Calculated properties

trigonal In2AlNAs2 (space group P3m1, trigonal) by LDA -> DOS within ~0.2 eV of EF 0.119 states/eV per atom